Relaxed structures from a DFT study of FeCp2 adsorbed on α-cristobalite SiO2(101) with 4.9 single silanols per nm²

They can include metastable forms and reference structures, such as a clean host or a free molecule. Learned potentials proposed many of the starting structures, and made any amorphous part.

A slab (C10FeH26O64Si32), relaxed in r2SCAN+rVV10 with the first 40 atoms held:
133
Lattice="12.8567 0 0 -2.0524 12.6918 0 0 0 29" pbc="T T F"
H 7.08 2.814 5
H 3.353 5.987 5
H -0.375 9.16 5
H 8.755 12.333 5
H 1.73 0.184 5.474
H 10.859 3.357 5.474
H 7.132 6.53 5.474
H 3.405 9.703 5.474
O 5.86 1.102 6.332
O 2.133 4.275 6.332
O 11.262 7.448 6.332
O 7.535 10.621 6.332
Si 6.589 2.542 6.355
Si 2.862 5.715 6.355
Si -0.866 8.888 6.355
Si 8.264 12.061 6.355
Si 2.254 0.294 6.843
O 9.267 0.518 6.773
Si 11.383 3.467 6.843
O 5.539 3.691 6.773
Si 7.656 6.64 6.843
O 1.812 6.864 6.773
Si 3.929 9.813 6.843
O 10.941 10.037 6.773
O 0 2.816 6.898
O 9.129 5.989 6.898
O 5.402 9.162 6.898
O 1.675 12.335 6.898
Si 5.232 0.017 7.345
O 2.383 1.84 7.29
Si 1.505 3.19 7.345
O 11.512 5.013 7.29
Si 10.634 6.363 7.345
O 7.785 8.186 7.29
Si 6.907 9.536 7.345
O 4.058 11.358 7.29
O 7.806 2.577 7.414
O 4.078 5.75 7.414
O 0.351 8.923 7.414
O 9.48 12.096 7.414
Si 10.783 11.242 7.847
Si 9.105 1.718 7.852
O 10.406 2.674 7.863
Si 5.376 4.891 7.853
O 6.679 5.845 7.864
Si 1.651 8.065 7.853
O 2.953 9.02 7.864
O -0.773 12.197 7.862
O 5.253 0.658 8.823
O 1.548 3.84 8.816
O 10.621 6.987 8.839
O 6.924 10.162 8.832
O 8.916 1.125 9.343
O 5.164 4.313 9.346
O 10.613 10.678 9.349
O 1.451 7.497 9.353
O 0.039 2.195 10.194
Si 0.85 3.595 10.24
O 5.453 8.501 10.247
O 1.757 11.674 10.238
Si 4.582 0.408 10.262
O 9.163 5.373 10.314
Si 9.972 6.776 10.304
Si 6.247 9.914 10.272
O 3.552 1.606 10.594
O -0.159 4.812 10.553
O 5.232 11.131 10.597
O 9.003 8.014 10.668
Si 9.385 1.349 10.878
Si 5.642 4.506 10.882
Si 1.925 7.692 10.89
Si 11.075 10.929 10.879
O 10.862 0.75 11.134
O 7.105 3.874 11.103
O 3.395 7.08 11.128
O 9.498 2.919 11.227
O -0.324 10.298 11.168
O -1.64 12.498 11.235
Si 12.402 1.163 11.348
O 5.767 6.07 11.265
O 2.034 9.255 11.287
O 5.741 0.434 11.389
O 1.992 3.591 11.385
Si 8.638 4.279 11.397
O 11.155 6.763 11.412
Si 4.943 7.451 11.38
O 7.385 9.925 11.416
Si 1.232 10.652 11.388
Si 3.315 2.73 11.74
Si -0.38 5.891 11.74
Si 5.01 12.258 11.74
O 8.338 0.557 11.826
O 4.583 3.726 11.83
O 0.878 6.904 11.84
Si 8.758 9.157 11.799
O 9.99 10.203 11.82
O -0.224 1.878 12.8
O 5.147 8.127 12.847
O 1.478 11.347 12.844
O 8.773 4.861 12.902
H 0.683 1.837 13.137
O -0.662 5.11 13.14
H -0.898 8.651 13.082
O 2.955 2.002 13.153
H -0.451 4.168 13.17
H 9.661 5.017 13.239
H 2.392 11.311 13.165
O 4.643 11.547 13.16
H 3.335 1.131 13.312
H 6.004 7.992 13.271
O 8.493 8.534 13.267
H 5.077 10.714 13.372
H 9.256 8.359 13.836
H 2.112 8.48 13.991
C -1.24 8.765 14.098
H -1 10.959 14.454
H 11.159 6.66 14.726
C -1.299 9.991 14.827
C 11.173 7.712 14.965
C 1.825 8.45 15.031
H 1.353 6.29 15.352
H 1.931 10.599 15.65
Fe -0.07 8.658 15.732
C 1.429 7.288 15.756
C 1.735 9.57 15.909
C 11.09 9.701 16.143
C 10.854 8.296 16.232
H 10.965 10.414 16.943
C 1.094 7.69 17.084
H 10.519 7.762 17.108
C 1.284 9.101 17.179
H 0.732 7.045 17.869
H 1.089 9.711 18.047

A slab (C10FeH26O64Si32), relaxed in r2SCAN+rVV10 with the first 40 atoms held:
133
Lattice="12.8567 0 0 -2.0524 12.6918 0 0 0 29" pbc="T T F"
H 7.08 2.814 5
H 3.353 5.987 5
H -0.375 9.16 5
H 8.755 12.333 5
H 1.73 0.184 5.474
H 10.859 3.357 5.474
H 7.132 6.53 5.474
H 3.405 9.703 5.474
O 5.86 1.102 6.332
O 2.133 4.275 6.332
O 11.262 7.448 6.332
O 7.535 10.621 6.332
Si 6.589 2.542 6.355
Si 2.862 5.715 6.355
Si -0.866 8.888 6.355
Si 8.264 12.061 6.355
Si 2.254 0.294 6.843
O 9.267 0.518 6.773
Si 11.383 3.467 6.843
O 5.539 3.691 6.773
Si 7.656 6.64 6.843
O 1.812 6.864 6.773
Si 3.929 9.813 6.843
O 10.941 10.037 6.773
O 0 2.816 6.898
O 9.129 5.989 6.898
O 5.402 9.162 6.898
O 1.675 12.335 6.898
Si 5.232 0.017 7.345
O 2.383 1.84 7.29
Si 1.505 3.19 7.345
O 11.512 5.013 7.29
Si 10.634 6.363 7.345
O 7.785 8.186 7.29
Si 6.907 9.536 7.345
O 4.058 11.358 7.29
O 7.806 2.577 7.414
O 4.078 5.75 7.414
O 0.351 8.923 7.414
O 9.48 12.096 7.414
Si 10.783 11.242 7.846
Si 9.105 1.718 7.852
O 10.406 2.674 7.863
Si 5.376 4.891 7.853
O 6.679 5.846 7.864
Si 1.651 8.065 7.853
O 2.953 9.02 7.864
O -0.774 12.198 7.862
O 5.254 0.662 8.821
O 1.546 3.841 8.816
O 10.621 6.988 8.838
O 6.923 10.161 8.832
O 8.918 1.124 9.343
O 5.167 4.312 9.347
O 10.615 10.678 9.348
O 1.451 7.498 9.354
O 0.033 2.203 10.199
Si 0.848 3.601 10.242
O 1.755 11.68 10.231
Si 4.58 0.414 10.259
O 9.159 5.38 10.316
Si 9.969 6.782 10.302
O 5.449 8.507 10.251
Si 6.245 9.918 10.273
O 3.551 1.612 10.59
O -0.158 4.821 10.556
O 5.233 11.137 10.597
O 9.001 8.022 10.662
Si 9.384 1.353 10.878
Si 5.642 4.509 10.884
Si 1.925 7.698 10.89
Si 11.076 10.933 10.877
O 10.861 0.753 11.139
O 7.106 3.879 11.112
O 3.392 7.082 11.132
O 9.498 2.923 11.221
O -0.323 10.305 11.17
O -1.64 12.503 11.23
O 5.765 6.074 11.263
O 2.036 9.262 11.282
O 5.739 0.44 11.386
Si 12.401 1.166 11.351
O 1.991 3.595 11.386
Si 8.64 4.283 11.399
O 11.152 6.772 11.41
Si 4.94 7.454 11.382
O 7.383 9.928 11.418
Si 1.234 10.658 11.384
Si 3.314 2.733 11.738
Si -0.384 5.901 11.74
Si 5.007 12.265 11.74
O 8.335 0.564 11.827
O 4.582 3.731 11.83
O 0.875 6.915 11.843
Si 8.758 9.161 11.797
O 9.989 10.209 11.817
O -0.221 1.874 12.805
O 1.49 11.358 12.836
O 8.782 4.862 12.904
O 5.144 8.125 12.851
H 0.688 1.837 13.137
O -0.675 5.126 13.141
H -0.86 8.653 13.084
H 2.407 11.324 13.149
O 2.955 2.002 13.15
H -0.444 4.189 13.185
H 9.672 5.031 13.232
O 4.636 11.556 13.16
H 3.335 1.129 13.304
H 6.002 7.995 13.272
O 8.5 8.534 13.264
H 5.074 10.727 13.38
H 9.265 8.372 13.834
H 2.127 8.614 14.058
C -1.229 8.796 14.086
H -1.079 11.011 14.353
H 11.232 6.704 14.791
C -1.349 10.049 14.761
C 11.205 7.765 14.989
C 1.822 8.632 15.094
H 1.426 6.475 15.527
H 1.832 10.814 15.595
Fe -0.093 8.806 15.748
C 1.454 7.496 15.875
C 1.671 9.794 15.908
C 11.021 9.797 16.078
C 10.835 8.389 16.222
H 10.851 10.539 16.843
H 10.501 7.881 17.113
C 1.078 7.956 17.172
C 1.213 9.376 17.193
H 0.723 7.341 17.985
H 0.979 10.025 18.023
